{"formula": "dissociation of adsorbed SiH₂I₂ into adsorbed SiHI₂ and H on the Br-covered, Si-terminated NbSi₂(10-12) surface (6.5 Br nm⁻²)", "case": "1.53 nm² cell", "xc": "RPBE//rev-vdW-DF2", "remark": "the surface itself rearranges; the layer rearranges into a higher form than its reference, and a lower one may exist; the barrier may be far too high, as the top wasn't joined to the reactant; no saddle, as the path falls straight to the products", "maximum energy along the proposed path relative to the separately adsorbed products [eV]": 1.10, "maximum energy along the proposed reaction path, relative to the gas-phase reactant [eV]": 2.50}